compound & symmetry & theory & result \\
\hline
Ca2La3Mg3 & Immm & DFT-r2SCAN & calculated energy band gap 0.00 eV \\
BaRh2Si9 & C2/c & r2SCAN+SOC & r2SCAN+SOC band gap 0.13 eV \\
CeCl7Na3 & Cm & r2SCAN+rVV10 & mean atomic volume 25.5 Å3/atom \\
CdRu2Sc3 & P4/mmm & DFT-r2SCAN & EFG V_zz (Ru) 3.52 ×10²¹ V/m²; EFG asymmetry (Ru) 0.00; absolute value of the nuclear quadrupole coupling constant of ruthenium 39.1 MHz; maximum ruthenium nuclear quadrupole resonance (NQR) frequency 11.7 MHz; EFG V_zz (Cd) -3.59 ×10²¹ V/m²; EFG asymmetry (Cd) 0.00 \\